DFT results

Within r²SCAN, a Bi substitutional on S (Bi_{S}) (next to 1 Li) in monoclinic Li2ThTl2S4 (space group C2/m) (1 in 16) is found to have an energy of substitution of 3.60 eV.

Within HISS, a film, in (100) orientation, of Mg2Ru2Sn (about 10 Å thick (on the ordered crystal's own axes), with Zn for the outermost Mg) (remark: doubtful: the cells may be in different spin or electronic states, so their differences needn't come from the stated change) is found to have a density of electronic states g(E) within roughly 0.2 eV on either side of the Fermi level of 0.240 states/eV per atom.

Ba3SrAg4As2Sb2 (space group Cm) was studied in r²SCAN, where its mean atomic volume equals 29.1 Å³/atom.

A substitutional Ni impurity (Ni_{Cr}) (14-fold site) in cubic Cr (space group Pm-3n) (1 in 32) was studied in HSE06, where its energy of substitution equals 1.16 eV.

Within HSE12s, a Fe substitutional on Ta (Fe_{Ta}) (12-fold site) in tetragonal Ta3B2 (space group P4/mbm) (1 in 18) is found to have a density of electronic states g(E) within roughly 0.4 eV on either side of the Fermi level of 0.228 states/eV per atom, a spin polarization P close to the Fermi level of -0.07 %, a net spin magnetization integrated over the cell of 2.674 μB and a maximum local spin moment of 3.345 μB.

rhombohedral BaRh2In (space group R-3m) was studied in PBEsol, where its lowest zone-center optical phonon frequency (negative if imaginary) equals 49.61 1/cm.

A neutral interstitial O atom (O_{i}) in half-Heusler GdNiBi (24-atom cell) was studied in PBEsol, where its maximum atomic displacement in the host lattice equals 0.481 angstrom.

Within r²SCAN, Ru3Ni2Al5 (space group P2/m) is found to have a mean nearest-neighbour (NN) distance of nickel for a coordination number of 14 of 2.707 angstrom.